First-principles data

Ga4Al4TeSe7 (space group P3m1), Zn substituting for Ga (site 2 of 4), 1 in 16 by r2SCAN+rVV10 (remark: doubtful: it includes the strain energy of another functional's geometry) → substitution energy 0.88 eV
Nb, (001) film, about 14 Å thick by rMS-RPBEl → near-Fermi-level density of states (DOS, window half-width ≈ 0.2 eV) 1.071 states/eV per atom
Be2HgZn3Te6 (space group Cm), bismuth incorporated on the tellurium sublattice (site 6 of 6), substituted fraction x = 1/18 by DFT-r2SCAN → substitution energy 2.08 eV
MnCoAl12 (space group Amm2), neutral aluminum vacancy (next to 9 Al and 2 Mn), 28 atoms per supercell by DFT-r2SCAN → near-Fermi-level density of states (DOS, window half-width ≈ 0.4 eV) 0.345 states/eV per atom
KNiRhCl6 (space group P312), neutral nickel on the chlorine site, supercell size: 27 atoms, reference: pure elements by DFT-r2SCAN (remark: doubtful: it includes the strain energy of another functional's geometry) → formation enthalpy 4.01 eV
Pd8CuSi2 (001) (space group Immm), 11.4 Å slab by DFT-r2SCAN → mean nearest-neighbour (NN) spacing 2.488 Å, slab thickness d between the centres of the outermost atoms 9.639 Å, shortest interatomic distance 2.373 Å
SnGe5 (space group P3m1), neutral germanium vacancy (site 2 of 10), 48-atom simulation cell, Sn-rich chemical potentials by TPSS (remark: doubtful: it includes the strain energy of another functional's geometry) → formation enthalpy 1.96 eV
KGeF2Cl (space group P2_1/m) by DD-PBE0 → calculated widest DOS gap near the Fermi level E_F 6.285 eV, calculated gap between the highest occupied and lowest unoccupied levels 6.285 eV
Ti4TaW13 (space group Cm), pair in the far arrangement by CHGNet 0.3.0 (machine-learned potential) (remark: doubtful: the cells may differ in a second way, such as a distortion that only some of them made, so their differences needn't come from the stated change) → pairwise interaction energy ΔE_int (positive = repulsive) 0.118 eV
ScPd5In2 (space group I4/mmm), neutral Sc-on-In antisite, 32-atom cell, from the pure elements by DFT-HSE06 (remark: doubtful: it includes the strain energy of another functional's geometry) → formation enthalpy -1.11 eV
Pd2Ni, slab model of the (001) surface, slab thickness ca. 12 Å, Miller indices {110} in the underlying cubic lattice, Pt substitution at the outermost Pd positions by DFT-HSE06 → total magnetic moment per atom 0.67 μ_B/atom
GaAl7As4Sb4 (space group R3m), neutral Al-on-As antisite (site 4 of 4), 48-atom cell by DFT-PBEsol (remark: doubtful: the moment doesn't fit the electron count, so bands are partly filled on this k-mesh) → calculated widest DOS gap near the Fermi level E_F 0.318 eV, calculated gap between the highest occupied and lowest unoccupied levels 0.000 eV
PtCu (space group Pmc21) by r2SCAN+SOC → near-Fermi-level density of states (DOS, window half-width ≈ 0.4 eV) 0.680 states/eV per atom
MoVTe4 (space group Cm), free-standing 2D crystal, layer count 1 by HSE06+D3(BJ) → calculated energy band gap 0.00 eV
6H-Ba4Ta2O9 (space group P6_3/m), hydrogen incorporated on the oxygen sublattice (5-fold site), substituted fraction x = 1/18 by DFT-HSE06 → substitution energy 5.36 eV
Ba5Ag (space group P4/mmm), platinum incorporated on the silver sublattice, substituted fraction x = 1/4 by DFT-r2SCAN → substitution energy -1.14 eV
HfInSe2 (space group R3m) by DFT-PBEsol → ΔE_f -0.94 eV atom⁻¹
TaCo2Ni (space group I-4m2) by OFR2 → near-Fermi-level density of states (DOS, window half-width ≈ 0.2 eV) 0.586 states/eV per atom, mean carrier speed at the Fermi energy 3.108 10⁵ m/s, spin polarisation in the vicinity of the Fermi level -35.12 %, largest on-site spin moment 1.051 μB
In8As3Sb5 (space group P-1) by DFT-PBEsol → cell parameter a 4.125 Å, lattice parameter b 9.322 Å, c-axis lattice parameter 11.08 Å
HfAu5 (space group Cmmm) by DFT-r2SCAN → cell parameter a 4.396 Å, lattice parameter b 12.09 Å, c-axis lattice parameter 4.076 Å, mass per unit volume 17.84 g/cm3, mean nearest-neighbour (NN) spacing 2.839 Å, shortest interatomic distance 2.834 Å
YCu4P2 (space group P4_2/mnm) by HISS → near-Fermi-level density of states (DOS, window half-width ≈ 0.4 eV) 0.203 states/eV per atom
WMoS2Te2 (space group Pm), sheet, 1 layer by rev-vdW-DF2 → optical absorption of the free-standing film at λ = 589 nm 12.24 %, optical absorption of the free-standing film at λ = 193 nm 10.74 %
CuGeSiP3 (space group Cm), (010) surface, 7.5 Å film by DFT-HSE06 (remark: doubtful: it includes the strain energy of another functional's geometry) → surface energy σ 0.84 J/m2
AcLaTl2Te4 (space group P2/m) by DFT-r2SCAN (remark: doubtful) → effective mass of electrons 0.71 m_e